Computed values

With r2SCAN, we obtain for Si at the Σ9 (221)[1-10] symmetric tilt grain boundary in bcc W (substituting on the most compressed W site, one solute atom per 0.90 nm²) (remark: this method missed its lab check) a segregation energy from a substitutional site in bulk W (negative if bound) of -0.71 eV.

With PBE0-D4//rev-vdW-DF2, we obtain for the sublimation Ga2(C6H14NO)2(Me)4(s) → Ga2(C6H14NO)2(Me)4(g) (C6H14NO has SMILES CC(C)N([O-])C(C)C) (hypothetical P1̄ molecular crystal with the packing of its Al counterpart, primitive cell with Z = 1) (remark: the same calculation in rev-vdW-DF2 missed its lab check on differences between like compounds) a static sublimation energy (no vibrations) of 110.3 kJ/mol, a sublimation enthalpy at 298 K of 107.3 kJ/mol and a D4 dispersion part of the static sublimation energy of 129.0 kJ/mol.

With r²SCAN+rVV10 on rescaled r²SCAN geometries, we obtain for P migration by the interstitial mechanism in IrO2 (space group P42/mnm) (remark: not checked against measurements; reaching this path from the most stable site may cost more) a migration barrier for diffusion along [001] (without zero-point energy) of 2.31 eV and a migration barrier for diffusion along [001] (with zero-point energy from r2SCAN) of 2.24 eV.

Calculations on brittle cleavage on a (111) plane containing an interstitial carbon layer in rhodium (space group Fm3̄m, no. 225) (Γ_C = 4.0 nm⁻² (1 per 4 primitive 2D cells), cell charge q = 0, cleaved between atomic planes spaced by 2.19 Å) with r2SCAN (remark: r2SCAN probably overstates the clean faces' magnetism) yield a rigid separation energy (at a rigid opening of 0.25 Å) of 0.429 J/m², a rigid separation energy (at a rigid opening of 0.45 Å) of 1.078 J/m², a rigid separation energy (at a rigid opening of 0.49 Å) of 1.216 J/m², a rigid separation energy (at a rigid opening of 0.65 Å) of 1.760 J/m², a rigid separation energy (at a rigid opening of 0.9 Å) of 2.511 J/m² and a rigid separation energy (at a rigid opening of 1.4 Å) of 3.484 J/m².

With rev-vdW-DF2, we obtain for Co(iPr-dad) adsorbed on Co/Si-terminated CoSi(100) precovered with 15.4 Si per nm² (1.56 nm² cell, iPr-dad: 1,4-diisopropyl-1,4-diazabutadiene) (remark: the surface itself rearranges; the layer rearranges into a higher form than its reference, and a lower one may exist; the layer is metastable) a longest Co-C bond length within the adsorbate of 2.12 Å.

Calculations on interstitial Sb in ZrC (space group Fm-3m) with RPBE on r²SCAN geometries (remark: not checked against measurements; it pushes an atom of C off its site) yield a solution energy (against bulk Sb) of 8.02 eV.

Calculations on those unreacted O-H bonds that were held in place (2 per cell) around the step O-H* + Si(nPr)(OMe)3 → O-Si(OMe)3* + C3H8 on amorphous SiO₂ with a surface OH density of 4.1 nm⁻² (cell covering 1.5 square nanometres) with finite-field PBEsol (remark: not checked against measurements; one small patch, and a learned potential made the glass; the product may have lower forms; each bond is taken as a local mode) yield a summed infrared intensity of their stretches (after the step, field normal to the surface) of 12 km/mol.

With r²SCAN+rVV10, we obtain for an As dangling bond with one As, one Ga and one In back-bond near the Al₂O₃/As-terminated In₀.₅Ga₀.₅As(001) interface (1.4 Å into the In0.5Ga0.5As from interface 2, the lower As-terminated (001) face of In0.5Ga0.5As against Al2O3, total charge 0, reaction: among the atoms of As-H + HCl, a step that breaks As-H, As-H and Ga-As and forms As-As and H-H) (remark: one path at one site in one model; not checked against measurements) an energy of the initial state relative to the neutral passivated site alone and HCl in the gas of -1.08 eV and an energy of the final state relative to the neutral passivated site alone and HCl in the gas of -0.11 eV.

With rev-vdW-DF2, we obtain for Al(Me-amd)Cl adsorbed on Al/Cu-terminated η2-CuAl(001) (axes b < c < a) (Me-amd: N,N'-dimethylacetamidinate) (remark: this method missed its lab check) a formation energy (against Al(s), CH4(g), NH3(g), HCl(g) and H2(g)) of 0.12 eV.

With HISS, we obtain for Cr on the Ti site (Cr_Ti) in rutile titanium dioxide (total magnetic moment 2 μB for q = 0 and 3 μB for q = -1) (remark: depends on the cell's size; such values missed their lab check) a relaxation energy (charge 0, from the geometry of charge -1) of 1.01 eV, a Huang Rhys factor (charge 0, from the geometry of charge -1) of 21, an effective phonon energy (charge 0, along the 0/-1 configuration coordinate) of 41 meV, a relaxation energy (charge -1, from the geometry of charge 0) of 1.28 eV, a Huang Rhys factor (charge -1, from the geometry of charge 0) of 27 and an effective phonon energy (charge -1, along the 0/-1 configuration coordinate) of 41 meV.

Calculations on Si on La's site next to a vacancy of O in hexagonal La2O3 (space group P-3m1) (charge +2, spin 1/2, on the O site with 6 La at a mean 2.73 Å, about Cs symmetry, nucleus: Si with 4 O at 1.65 to 1.68 Å, part of the defect, 6.0 Å from the atom with the most spin) with PBEsol on HSE06 geometries (remark: the isotropic part lacks core polarization) yield an isotropic ²⁹Si hyperfine coupling a of 0.96 MHz and an axial ²⁹Si hyperfine coupling b (A∥ = a + 2b) of -0.20 MHz.

With r2SCAN, we obtain for a vacant Si site on the Si–W-terminated (103) surface of the C11b phase of WSi₂ (ideal truncation of the bulk crystal) (remark: this method missed its lab check on pure metals' adatoms; this ideal face wouldn't be stable in equilibrium; may not be converged with the cell's size) an activation energy of diffusion, formation plus migration (along [010], stoichiometric crystal at 300 °C) of 2.13 eV and an activation energy of diffusion, formation plus migration (across [010], stoichiometric crystal at 300 °C) of 2.91 eV.

With r²SCAN+rVV10, we obtain for a surface Hf atom (bonded to 6 O; 0.9 Å below the adsorbate-free surface's top heavy atom) beside intact adsorbed trisilylamine on bare monoclinic HfO2(001) (coverage 0.95 per nm²) (remark: the surface is metastable, as it has a lower form; at best metastable, as a reacted form is lower; a bond of the surface opens) a shortest bond length Hf-O of 2.03 Å and a longest bond length Hf-O of 2.22 Å.

With rev-vdW-DF2, we obtain for cyclo[C(CH3)CH(SiI)CHCHCH] adsorbed on Sc/Si-terminated ScSi(010) (axes c < a < b) (remark: an adsorbate has partly split; some starts fell apart, so it may be short-lived) a C-Si bond length within the adsorbate of 2.01 Å and a Si-I bond length within the adsorbate of 2.95 Å.

With r²SCAN on r²SCAN+rVV10 geometries, we obtain for a free-standing (001) film of 6 cation layers cut from polar orthorhombic (Pca21) Hf0.5Zr0.5O2 (polar axis c, Hf and Zr in alternate planes, 1×2 cell, with 2 × (OH⁻ added on the positive face and H⁺ added on the negative face), doped with 1 Ba for Hf and 1 O vacancy per 53 Å² cell, dopants in the outermost cation layer at the polarization's positive face) (remark: not checked against measurements; includes a lasting rearrangement of the host; sensitive to the arrangement of H) a change on doping in the vacuum-level step (polarization's positive face minus polarization's negative face) of 0.24 eV.

Calculations on S on the As site (S_As) in luzonite-type Ga₃AlAs₄ (chemically ordered alloy) with r2SCAN yield a Bader charge of the S atom (defect charge +1) of -1.15 e.

With DD-PBE0 on HSE06 geometries, we obtain for Si on Hf's site next to Sr on Hf's site in HfZrO4 (space group Pc) (polar orthorhombic phase, Hf and Zr in alternate (001) planes, charge -1, spin 1/2, about C1 symmetry, nucleus: Zr with 7 O at 2.05 to 2.27 Å, 2.27 Å from the atom with the most spin) (remark: this charge is never the stable one; the isotropic part lacks core polarization) an axial ⁹¹Zr hyperfine coupling b (A∥ = a + 2b) of 0.40 MHz.

With r²SCAN+rVV10, we obtain for a surface Ta atom (bonded to 5 N, and to S of the adsorbate; 0.1 Å below the adsorbate-free surface's top heavy atom) beside reacted SF4 (split into S (on Ta) and 4 × F (on Ta)) on bare cubic TaN(100), distorted (coverage 0.65 per nm²) (remark: the thin slab distorts; the surface is metastable, as it has a lower form; other products may be lower) a shortest bond length Ta-N of 2.17 Å, a longest bond length Ta-N of 2.69 Å and a bond length Ta-S (to the adsorbate) of 2.15 Å.

With PBEsol ΔSCF on r²SCAN+rVV10 geometries, we obtain for a Si atom (in ClH2Si; bonded to 2 H and Cl, and to N of the surface) of the adsorbed product of the step N-H* + SiH2Cl2 → N-SiH2Cl* + HCl on Si(100)(2×1) with 0.5 ML NH₂ and 0.5 ML H paired on each dimer, with NH₂ confined to one side of the row (θ = 0.85 nm⁻²) (remark: not checked against measurements; the product may have lower forms) a core-level Si 2p3/2 binding-energy shift (relative to Si bonded to 2 H and 2 Cl in gaseous SiH2Cl2) of -2.91 eV.

Calculations on the gas-phase dissociative ionization e⁻ + W(CO)5(py) → W(CO)4(py) + CO⁺ + 2 e⁻ (py: pyridine) with r²SCAN-D4//ωB97X-D3(BJ) (remark: not checked against measurements) yield a thermochemical threshold energy at 0 K of 15.79 eV.

Calculations on an O atom (bonded to 1 In and 3 Zn; 3.68 Å from the defect) at an O vacancy (charge 0; the missing O was bonded to 4 Zn; nearest metals Zn at 1.7 Å, Zn at 1.8 Å, Zn at 1.9 Å, Zn at 2.1 Å and Zn at 3.2 Å) in amorphous indium-zinc oxide (1:5 In:Zn) with LAK on r²SCAN geometries (remark: such values missed their lab check; a learned potential made the glass; it may ionize in a larger cell) yield a quadrupole coupling C_Q of ¹⁷O of 3.15 MHz.

With RPBE, we obtain for Si at the Σ9 (114)[11̄0] symmetric tilt boundary in face-centred cubic Ir (number of solute atoms per unit GB area = 0.8 nm⁻²) (remark: the same calculation in r2SCAN missed its lab check; a lower structure may exist) a segregation energy from its most stable site in bulk Ir (negative if bound) (most stable site) of -0.87 eV.

Calculations on an In atom (with a share of the trapped electrons; neighbours O at 2.13, 2.16, 2.19, 2.35 and 2.37 Å; nearest metal In at 3.14 Å; 1.92 Å from the defect) at an O vacancy (charge 0; the missing O was bonded to 4 In; nearest metals In at 1.7 Å, In at 1.9 Å, In at 2.3 Å, In at 2.4 Å and Ga at 3.5 Å) in amorphous indium-gallium oxide (2:1 In:Ga) with LAK on r²SCAN geometries (remark: such values missed their lab check, which had only other elements; a learned potential made the glass; it may ionize in a larger cell) yield a quadrupole coupling C_Q of ¹¹⁵In of 228 MHz and a field-gradient asymmetry η of 0.48.

Calculations on Au_6/F-TiN(111) (full F layer on the next N sites) (most favorable adsorption geometry found, cluster unreacted with the surface) with PBEsol (remark: the same calculation in r2SCAN+rVV10 missed its lab check; a larger cell may hold a lower, longer shape; rests on an intact structure that is metastable against reacting with the surface; an idealized termination) yield an energy to split into adsorbed clusters of 4 and 2 atoms of 3.23 eV and an energy to split into adsorbed clusters of 3 and 3 atoms of 4.18 eV.